a stack of amorphous ZrO2 between TiN(001) electrodes, interface 2 by r2SCAN (remark: one small model of the interface) -> areal density of N-Zr bonds from electrode to oxide 6.0 per nm², mean length of N-Zr bonds from electrode to oxide 2.37 Å, areal density of Ti-O bonds from electrode to oxide 11.2 per nm², mean length of Ti-O bonds from electrode to oxide 2.11 Å